Calculated properties

Formula	Symmetry	System	Theory	Result
O6SnV2	P-31m, no. 162	magnetic moments reversed on every other (0001) plane	TM	density of states within about 0.4 eV of the Fermi level 0.437 states/eV per atom; largest spin moment on one atom 0.915 μB
BiSc5Se4	Immm, no. 71	-	DFT (r2SCAN)	longest distance from Bi to its first shell of neighbours 2.939 Å